* cubic V7Rh [Im-3m, No. 229], Rh-site Fe (Fe(Rh)), 1 in every 4 substituted: DFT (PBEsol) electronic DOS in a window of about ±0.4 eV centered on the Fermi energy 1.221 states/eV per atom